With r²SCAN, we obtain for Na2MgIBr3 (Immm) (at 1.5 GPa) an onset energy of strong light absorption (abs. coeff. 10/μm) of 5.336 eV, a reflectivity R(λ = 589 nm) of 8.519 %, a n(589 nm) of 1.824, an optical extinction coefficient at a wavelength of 589 nm of 0.000, a n(193 nm) of 2.464 and an optical extinction coefficient at a wavelength of 193 nm of 0.505. Experiment gives Ag2O (Pn-3m) a refractive index of 2.7. With r²SCAN, we obtain for Ag2O (No. 74) an onset energy of strong light absorption (abs. coeff. 10/μm) of 1.529 eV, a reflectivity R(λ = 589 nm) of 28.68 %, a n(589 nm) of 3.017, an optical extinction coefficient at a wavelength of 589 nm of 0.885, a n(193 nm) of 1.458 and an optical extinction coefficient at a wavelength of 193 nm of 1.210. With PBEsol, we obtain for ordered Al2Si1.5Ge0.5O7 (No. 166) an onset energy of strong light absorption (abs. coeff. 10/μm) of 4.333 eV, a reflectivity R(λ = 589 nm) of 11.07 %, a n(589 nm) of 1.997, an optical extinction coefficient at a wavelength of 589 nm of 0.000, a n(193 nm) of 2.178 and an optical extinction coefficient at a wavelength of 193 nm of 0.225. Calculations on ordered In0.2Al0.8As0.8Sb0.2 (No. 119) (at a pressure of 8 GPa) with LAK yield an onset energy of strong light absorption (abs. coeff. 10/μm) of 3.158 eV, a reflectivity R(λ = 589 nm) of 27.40 %, a n(589 nm) of 3.197, an optical extinction coefficient at a wavelength of 589 nm of 0.027 and a n(193 nm) of 1.622. Calculations on Ca2Ga2O5 (Ima2) (-1.2% uniaxial strain along [010]) with HSEsol yield an onset energy of strong light absorption (abs. coeff. 10/μm) of 5.490 eV, a reflectivity R(λ = 589 nm) of 8.953 %, a n(589 nm) of 1.854, an optical extinction coefficient at a wavelength of 589 nm of 0.000, a n(193 nm) of 2.149 and an optical extinction coefficient at a wavelength of 193 nm of 0.261. In experiments on unstrained HfO2 (phase not stated), the refractive index is 2.08 (at 600 nm, 298 K). With DSH, we obtain for orthorhombic-II HfO2 (+2% strain applied along the [010] axis) an onset energy of strong light absorption (abs. coeff. 10/μm) of 7.154 eV, a reflectivity R(λ = 589 nm) of 13.61 %, a n(589 nm) of 2.169, an optical extinction coefficient at a wavelength of 589 nm of 0.000, a n(193 nm) of 2.629 and an optical extinction coefficient at a wavelength of 193 nm of 0.008. Calculations on MgGa2Te4 (No. 39) with PBEsol yield an onset energy of strong light absorption (abs. coeff. 10/μm) of 1.796 eV, a reflectivity R(λ = 589 nm) of 39.19 %, a n(589 nm) of 4.070, an optical extinction coefficient at a wavelength of 589 nm of 1.034, a n(193 nm) of 1.269 and an optical extinction coefficient at a wavelength of 193 nm of 2.283. With r²SCAN, we obtain for Nb2Os3Sn2 (No. 160) an onset energy of strong light absorption (abs. coeff. 10/μm) of 1.410 eV, a reflectivity R(λ = 589 nm) of 55.53 %, a n(589 nm) of 5.834, an optical extinction coefficient at a wavelength of 589 nm of 2.403, a n(193 nm) of 1.522 and an optical extinction coefficient at a wavelength of 193 nm of 2.524.